Computed values

rev-vdW-DF2 run on the reaction CHCHO* → C2H2* + O* on Ir(100) finished: C-O distance in the transition state (breaking bond) = 1.91 Å, magnitude of the transition state's imaginary frequency (rigid slab) = 409 cm-1, net Bader charge on the adsorbate in the transition state = -0.86 e, zero-point correction to the forward barrier = -0.07 eV
rev-vdW-DF2 run on CH3C(O)CHC(CH2)O* → CH3CCHC(CH2)O* + O*, Al/Cu-terminated θ-CuAl2(101) finished: C-O distance in the transition state (breaking bond) = 1.75 Å, magnitude of the transition state's imaginary frequency (rigid slab) = 187 cm-1, net Bader charge on the adsorbate in the transition state = -3.09 e, zero-point correction to the forward barrier = -0.08 eV
rev-vdW-DF2 run on HCHO* dissociation to CH2* and O* on Rh(111) with 1.9 preadsorbed methylcyclopentadienyl groups per nm², slab area 1.57 × 10⁻¹⁴ cm² per cell finished: C-O distance in the transition state (breaking bond) = 2.08 Å, magnitude of the transition state's imaginary frequency (rigid slab) = 407 cm-1, net Bader charge on the adsorbate in the transition state = -0.76 e, zero-point correction to the forward barrier = -0.08 eV
rev-vdW-DF2 run on surface reaction CH3OH(ads) → CH3(ads) + OH(ads) on C2H5-covered Ru(10-15) (5.9 C2H5 per nm²), slab area 1.35 × 10⁻¹⁴ cm² per cell (remark: the layer has a lower arrangement that the search missed; the search may have missed a lower arrangement of the layer) finished: C-O distance in the transition state (breaking bond) = 1.95 Å, magnitude of the transition state's imaginary frequency (rigid slab) = 584 cm-1, net Bader charge on the adsorbate in the transition state = -0.30 e, zero-point correction to the forward barrier = -0.12 eV